Calculated properties

* amorphous La2Si2O7, reaction La-O + H2O → La-OH + H-O of one molecule with one La-O bond, at one 2.64 Å bond picked as typical, with the attacked La bonded to 8 O, and the leaving O to 1 Si and 3 La at angles of 94°, 98° and 113° to the bond: r2SCAN on r2SCAN+rVV10 geometries (remark: the same calculation in r2SCAN+rVV10 missed its lab check on reaction energies; a learned potential made the glass; other bonds change too; the search is unsure in glasses with a metal; the attacked bond doesn't fully break) Δ$_{r}$E relative to the infinitely separated molecule and glass, negative if exoergic -0.04 eV
* the reaction Si2H6* + Cl* → SiH3SiH2* + HCl* on Ni-terminated δ-Ni2Si(100) (axes b < a < c): rev-vdW-DF2 (remark: not checked against measurements; a bond is so stretched that an adsorbate may be little more than its pieces) reaction energy at infinite separation of the adsorbed species 0.94 eV
* the reaction Rh(Me-amd)* + O* → Rh* + CH3NC(CH3)(O)NCH3* on Rh(111), Me-amd: N,N'-dimethylacetamidinate: r2SCAN+rVV10//rev-vdW-DF2 (remark: this method puts whole depositions too far uphill; the slab's lower magnetic state isn't used) reaction energy at infinite separation of the adsorbed species 1.05 eV
* reaction Ru(CH3NC(CH3)NCH2)(Me-amd)* → Ru(Me-amd)* + CH3NC(CH3)NCH2* on Al-terminated RuAl(100), Me-amd: N,N'-dimethylacetamidinate: r2SCAN+rVV10//rev-vdW-DF2 (remark: this method puts whole depositions too far uphill) reaction energy at infinite separation of the adsorbed species 0.64 eV
* the reaction AlH2(CH2CHCH2)* → AlH(CH2CHCH2)* + H* on Al/Ni-terminated NiAl(110): optB88-vdW//rev-vdW-DF2 (remark: this method puts whole depositions too far uphill) reaction energy at infinite separation of the adsorbed species -0.07 eV
* reaction of adsorbed NH with adsorbed O to give adsorbed OH and adsorbed N on the Si-terminated (112) surface of tetragonal WSi$_{2}$: RPBE//rev-vdW-DF2 (remark: not checked against measurements; the surface itself rearranges) reaction energy at infinite separation of the adsorbed species -0.24 eV
* Ir(PF$_{3}$)$_{2}$* → Ir(PF$_{3}$)* + PF$_{3}$* on Ir(111): RPBE//rev-vdW-DF2 (remark: this method puts whole depositions too far uphill) reaction energy at infinite separation of the adsorbed species 0.07 eV
* Ru(0001), with a full layer of H in fcc hollows, reaction BuSH → SBu* + H* (by S-H scission; BuSH = butanethiol), 1.01 nm² cell: rev-vdW-DF2//r2SCAN+rVV10 (remark: not checked against measurements) reaction energy to the adsorbed products, relative to the separated reactants 0.22 eV